Compound	Symmetry	Case	Theory	Remark	Ionization energy [eV]	measured
ordered Mg0.5Zn0.5S(001) surface	Pnma	13.7 Å slab	r2SCAN+D3(BJ)	-	5.91	-
MnSbS2Cl	Pnma	(010) surface, 3.8 Å film	HSE06 hybrid DFT	not the ground state	6.71	-
Cr1 K1 Na2 O4(100) surface	I-42m	8.6 Å slab	HISS	-	6.44	-
At2 Cd1	R-3m	2D sheet, 2-layer stack	PBEsol+D3	-	5.70	-
ordered CaS0.8Se0.2(110) surface	C2/m	7.6 Å slab	HSE12s	-	5.19	-
CaWO4	I41/amd	(100) surface, 7.4 Å film	r2SCAN+rVV10	-	7.89	-
InAl4Sb5	I-4	(100) surface, 19.7 Å film	r2SCAN meta-GGA	-	4.92	-
CuInS2	Pna21	(010) surface, 15.5 Å film	r2SCAN+D3(BJ)	-	5.16	CuInS2 (I-42d): ionisation energy = 5.05 eV
Ba2Sn3O8	C2/m	(110) surface, 17.1 Å film	DFT-LDA	-	5.22	-
Cu1 Na1 Te3 Zr1(100) surface	Pnma	7.4 Å slab	HISS	-	4.10	-
Mg2 Mn1 S6 Sc2(110) surface	C2/m	10.4 Å slab	DFT (PBEsol)	-	4.80	-
As2 In5 N2 Sb1(11-20) surface	R3m	6.0 Å slab	r2SCAN meta-GGA	-	4.81	-